Calculations on Ga(130) surface in Pnnm with r²SCAN yield a surface energy of 0.52 J/m2. In the lab, Ga (Cmce) shows a mean surface energy of 0.767 J/m² (283 to 293 K). Calculations on PtPHSe(110) surface in Pc with r²SCAN (remark: may be polar) yield a surface energy of 0.65 J/m2. Calculations on Ag2Ti2VO6(PO4) in C2 with r²SCAN+rVV10 yield a density of 4.81 g/cm³, an energy above competing phases of 28 meV/atom and a cohesive energy of 5.72 eV/atom. Calculations on YTcB2 in Pnma with r²SCAN yield a net moment of 0.00 μB/atom. Calculations on LiSr2Ge6 in Amm2 with r²SCAN yield a net moment of 0.00 μB/atom. With r²SCAN+rVV10, we obtain for YTe3 in Cmcm a shear modulus of 25 GPa and a Young's modulus of 64 GPa. With r²SCAN+rVV10, we obtain for FeSeS in Pbca a bulk modulus of 142 GPa. With r²SCAN, we obtain for SnSbSe3 in P-3m1 a net moment of 0.00 μB/atom. Calculations on Mg3Nb2O8 in C2/m with Boltzmann equation in r²SCAN yield a share of the lattice thermal conductivity that is tunnelling between modes at 300 K by the Boltzmann equation in r2SCAN of 4.16 %, a ratio of the best direction's lattice thermal conductivity to the worst's at 300 K by the Boltzmann equation in r2SCAN of 1.21, a lattice thermal conductivity in its worst direction at 300 K by the Boltzmann equation in r2SCAN of 9.57 W/(m K), a mean width of the phonons, as a share of their frequency, at 300 K by the Boltzmann equation in r2SCAN of 1.53 % and a mean lattice thermal conductivity at 300 K by the Boltzmann equation in r2SCAN of 10.67 W/(m K). Calculations on RuBe3(001) surface in Pmma with r²SCAN (remark: may be polar) yield a surface energy of 2.68 J/m2. Calculations on Re3CO in P-3m1 with Meep, on r²SCAN yield a wire-grid extinction ratio at 365 nm of 40.5 dB and a wire-grid transmittance at 365 nm of 61 %. With r²SCAN, we obtain for CaZnAlGe2 in P3m1 a volume of 21.3 Å³/atom.